DFT results

Compound & Space group & System & Theory & Remark & Result \\
\hline
MgHfAl2 & P4/mmm & neutral Mg-on-Hf antisite, 32-atom cell & r²SCAN & - & density of states within about 0.4 eV of the Fermi level 0.321 states/eV per atom \\
tetragonal Cu₄Pd & P4₂/m, #84 & Zn_Cu center (site 2 of 4), 1 in 32 & GGA-PBEsol & - & density of states within about 0.4 eV of the Fermi level 0.312 states/eV per atom \\
orthorhombic B₂Fe₅Hf & Immm, #71 & Ni_Fe center (9-fold site), 1 in 15 & r²SCAN & - & density of states within about 0.4 eV of the Fermi level 0.457 states/eV per atom; spin polarisation near the Fermi level -17.47 %; net spin moment of the cell 30.43 μB; largest spin moment on one atom 2.443 μB \\
SSe₃SnTa & - & Bi_Se center (next to 1 Sn and 2 Ta) in a sheet, 4.17% Bi & AM05 & - & density of states within about 0.4 eV of the Fermi level 0.279 states/eV per atom \\
trigonal Ga₅RhZr₃ & P31m, #157 & - & HSE & - & density of states within about 0.4 eV of the Fermi level 0.309 states/eV per atom \\
monoclinic AgAu₄Sn & C2/m, #12 & - & WC & - & density of states within about 0.4 eV of the Fermi level 0.275 states/eV per atom \\
tetragonal LaO₆SnTi & I4̄, #82 & - & DFT-LDA & - & density of states within about 0.4 eV of the Fermi level 0.623 states/eV per atom \\
tetragonal Nb₂Ru₃Ti & P4/mmm, #123 & Ta_Ti center, 1 in 4 & DFT-LDA & - & density of states within about 0.4 eV of the Fermi level 0.944 states/eV per atom \\
tetragonal FeNb₄Ta₃ & P4/mmm, #123 & neutral V_Ta center (14-fold site), 32-atom cell & GGA-PBEsol & - & density of states within about 0.4 eV of the Fermi level 1.111 states/eV per atom; spin polarisation near the Fermi level 2.47 %; largest spin moment on one atom 1.390 μB \\
tetragonal AgBaPb₆ & P4/mmm, #123 & - & DFT-LDA & - & density of states within about 0.4 eV of the Fermi level 0.401 states/eV per atom \\
trigonal AgAl & P3m1, #156 & - & HSE03 & - & density of states within about 0.4 eV of the Fermi level 0.278 states/eV per atom \\
trigonal La₆RhSb₂ & P31m, #157 & neutral V_Sb center, 27-atom cell & HSE & - & density of states within about 0.4 eV of the Fermi level 0.989 states/eV per atom \\
orthorhombic MoSi₃Ti₄ & Cmmm, #65 & neutral Hᵢ center, 32-atom cell & HSE & - & density of states within about 0.4 eV of the Fermi level 0.516 states/eV per atom \\
tetragonal Fe₃Ti₂Zr & P4/mmm, #123 & - & HISS & - & density of states within about 0.4 eV of the Fermi level 0.130 states/eV per atom \\
Ta2Nb4CN5 & Pmm2 & W substituting for Ta (next to 6 N), 1 in 8 & TM & - & density of states within about 0.4 eV of the Fermi level 0.266 states/eV per atom \\
RuNiGaAl & Pmmm & - & WC & - & density of states within about 0.4 eV of the Fermi level 0.333 states/eV per atom \\
Nb3Mo & P4/mmm & - & r²SCAN & - & density of states within about 0.4 eV of the Fermi level 1.098 states/eV per atom \\
tetragonal AgAu₆ & P4/mmm, #123 & Zn_Ag center, 1 in 4 & vdW-DF3-opt2 & - & density of states within about 0.4 eV of the Fermi level 0.262 states/eV per atom \\
trigonal Co₂La₉Sn₃ & P3̄m1, #164 & - & DFT-LDA & - & density of states within about 0.4 eV of the Fermi level 0.917 states/eV per atom \\
tetragonal C₂FeU & P4/nmm, #129 & Zr_U center, 1 in 8 & GGA-PBEsol & - & density of states within about 0.4 eV of the Fermi level 1.125 states/eV per atom \\
MgCd8 & I4/mmm & - & WC & - & density of states within about 0.4 eV of the Fermi level 0.351 states/eV per atom \\
cubic Bi₂Na & Fd3̄m, #227 & - & DFT-LDA & doubtful & density of states within about 0.4 eV of the Fermi level 0.279 states/eV per atom \\
MgYScAl & F-43m & Ca substituting for Y, 1 in 8 & SCAN & - & density of states within about 0.4 eV of the Fermi level 0.612 states/eV per atom \\
alpha-P₂W & - & Sc_W center, 16.7% Sc & MN15-L & doubtful: the average over energy may be far from the value at the Fermi level itself, and can even change the other way & density of states within about 0.4 eV of the Fermi level 0.278 states/eV per atom \\